First-principles data

compound, space group, functional, reflectance (450 nm) [%], reflectance (550 nm) [%], reflectance (633 nm) [%], reflectance (650 nm) [%]
SnGaAu2Ba, I-4m2, r2SCAN, 56, 62, 63, 64
PtNi2Si2, P4/mbm, r2SCAN, 46, 49, 48, 48
Ir2RhV, Amm2, r2SCAN, 71, 68, 67, 67
Mg3Cd, P63/mmc, r2SCAN, 87, 86, 84, 84
VTiCP, P-6m2, r2SCAN, 45, 51, 56, 56
Sn4PdRh3, Pm, r2SCAN, 48, 54, 55, 55
CuTiSb, I4/mmm, r2SCAN, 44, 45, 47, 47
PdPtAuB, R3m, r2SCAN, 47, 51, 58, 60
Cu2Au5Zn5, C2/m, r2SCAN, 58, 69, 79, 80
PbPd2O4, I41/a, r2SCAN, 28, 45, 43, 43
PuOs2, P63/mmc, r2SCAN, 59, 61, 63, 63
Ga4RhNi3La2, P-4m2, r2SCAN, 52, 58, 59, 58
ZnCu2RhY4, R-3m, r2SCAN, 38, 40, 43, 45
Cu4PdSc, F-43m, r2SCAN, 57, 52, 56, 56
VNbTa2, P4/mmm, r2SCAN, 51, 52, 53, 55
Ga2Rh3Mg, P4/mmm, r2SCAN, 49, 50, 51, 51